BiScGaO4 in R-3m by r2SCAN → ΔR between polarizations at 633 nm 9 points, ⟨ε_2^inter⟩ (λ = 800–2500 nm) 0.0, ⟨σ_abs⟩/V over the 700–1350 nm band for a small sphere in H₂O 22.6 μm² per μm³, ⟨σ_abs⟩/V over the 400–700 nm band for a small sphere in H₂O 9.3 μm² per μm³
InGa2N3 in Cc by r²SCAN+rVV10 → enthalpy of formation -0.49 eV atom⁻¹
Y3GaTe6 in Cmc21, temperature: 300 by Boltzmann equation in r²SCAN → average lattice thermal conductivity at 300 K from the Boltzmann transport equation with r2SCAN 1.46 W m⁻¹ K⁻¹, minimum over directions of the lattice thermal conductivity κ_l at 300 K from r2SCAN Boltzmann transport 1.24 W m⁻¹ K⁻¹, lattice thermal conductivity anisotropy ratio κ_max/κ_min at 300 K (BTE, r2SCAN) 1.29, average frequency-normalised phonon linewidth at 300 K (Boltzmann transport, r2SCAN) 1.74 %, fraction of the phonon thermal conductivity carried by interband tunneling at 300 K (r2SCAN BTE) 9.52 %
ZnSnP2O7 in P-1 by r2SCAN → BTE-calculated LTC along the a axis at 300 K using r2SCAN 1.27 W m⁻¹ K⁻¹, κ_lat,b (300 K, BTE, r2SCAN) 1.97 W m⁻¹ K⁻¹, c-axis lattice thermal conductivity at 300 K from the Boltzmann transport equation with r2SCAN 1.17 W m⁻¹ K⁻¹, κ-weighted median phonon MFP (r2SCAN, BTE, 300 K) 9.8 nm, average lattice thermal conductivity κ_L at 300 K without isotope scattering (Boltzmann transport equation, r2SCAN) 1.49 W m⁻¹ K⁻¹, four-phonon contribution to the total scattering rate of heat-carrying phonons at 300 K (BTE, r2SCAN) 25.9 %